Computed values

- bare Cu(111) versus bare amorphous HfO2, initial uptake of HfCl4 after the inhibitor (dimethylamino)trimethylsilane (100 Pa; a full layer wherever it stays), partial pressure of the precursor: 10 Pa: transition-state theory on optB88-vdW//r²SCAN+rVV10 (no better than guessing on published processes) (remark: r2SCAN+rVV10 missed its lab check on sticking probabilities; first steps on ideal surfaces, not a film's selectivity; one patch of a glass that a learned potential made; the limits are for a further step that takes 1 s or no time; this approach missed its lab check on selectivity; uptake on bare HfO2 may be too high) lower limit of log10 of the uptake rate on Cu(111) over that on bare HfO2 (150 °C) -8.1, lower limit of log10 of the uptake rate on Cu(111) over that on bare HfO2 (250 °C) -9.6, lower limit of log10 of the uptake rate on Cu(111) over that on bare HfO2 (350 °C) -10.6, upper limit of log10 of the uptake rate on Cu(111) over that on bare HfO2 (150 °C) 0.0, upper limit of log10 of the uptake rate on Cu(111) over that on bare HfO2 (250 °C) 0.0, upper limit of log10 of the uptake rate on Cu(111) over that on bare HfO2 (350 °C) 0.0